{"compound": "ZnSe(110) grown on BiGaO3(001)", "method": "r2SCAN+rVV10", "work of separation [J/m²]": 0.883, "shortest distance across [Å]": 1.97, "interface dipole [eV]": 0.510}
{"compound": "Pt(111) grown on NaTlO2(10-14)", "method": "r2SCAN+rVV10", "remark": "this method failed a lab check: work of separation", "work of separation [J/m²]": 1.34}
{"compound": "MgO(100) grown on cubic GeTe(100), fit 2", "method": "r2SCAN+rVV10", "work of separation [J/m²]": 0.403, "shortest distance across [Å]": 3.19, "interface dipole [eV]": -0.193}
{"compound": "Na2Se(110) grown on Ca3SnO(110), fit 2", "method": "r2SCAN+rVV10", "work of separation [J/m²]": 0.755, "shortest distance across [Å]": 2.40, "interface dipole [eV]": 0.314}
{"compound": "In(001) grown on InGaN2(010) [wurtzite (10-10)]", "method": "r2SCAN+rVV10", "remark": "this method failed a lab check: work of separation", "work of separation [J/m²]": 1.60}
{"compound": "LaGe on a Si(111) substrate", "method": "r2SCAN with HSE06 band edges", "electron barrier [eV]": 0.245, "hole barrier [eV]": 0.874}
{"compound": "YVO4(100) grown on PbTe(110)", "method": "r2SCAN+rVV10", "work of separation [J/m²]": 0.725, "shortest distance across [Å]": 2.40, "interface dipole [eV]": 0.101}
{"compound": "BAs(110) grown on As2Se3(010)", "method": "r2SCAN+rVV10", "work of separation [J/m²]": 0.295, "shortest distance across [Å]": 2.11, "interface dipole [eV]": 0.631}
{"compound": "BeO(10-10)/hexagonal GaN(10-10)", "method": "r2SCAN+rVV10 with HSE06 band edges", "valence offset (film less substrate) [eV]": -2.13, "conduction offset (film less substrate) [eV]": 4.27}
{"compound": "Pd13Te3(110) grown on KCl(100), fit 2", "method": "r2SCAN+rVV10", "shortest distance across [Å]": 2.49, "interface dipole [eV]": 1.70}
{"compound": "hexagonal BN(0001)/Mg3Sb2(0001), fit 2", "method": "r2SCAN+rVV10 with HSE06 band edges", "valence offset (film less substrate) [eV]": -3.68, "conduction offset (film less substrate) [eV]": 1.32}
{"compound": "CoNb8Si3", "space_group": "#124", "method": "r2SCAN", "density [g/cm³]": 7.62, "energy above competing phases [meV/atom]": 21, "cohesive energy [eV/atom]": 6.34, "states at Fermi level [per eV per atom]": 0.63}
{"compound": "Nb(110)/ZnSe(110) contact", "method": "r2SCAN+rVV10 with HSE06 band edges", "remark": "this method failed a lab check: a barrier's change between two metals on one substrate", "electron barrier [eV]": 0.457, "hole barrier [eV]": 1.88}
{"compound": "CdCaAsF", "space_group": "#129", "method": "HSE06", "remark": "or more", "hole mass in HSE06, in the heaviest direction [mₑ]": 50}
{"compound": "Ru5Si3(110) grown on MgI2(0001)", "method": "r2SCAN+rVV10", "shortest distance across [Å]": 2.74, "interface dipole [eV]": 1.24}
{"compound": "SrTiO3(110)/SrCN2(01-12)", "method": "r2SCAN+rVV10 with HSE06 band edges", "valence offset (film less substrate) [eV]": -0.526, "conduction offset (film less substrate) [eV]": -1.60}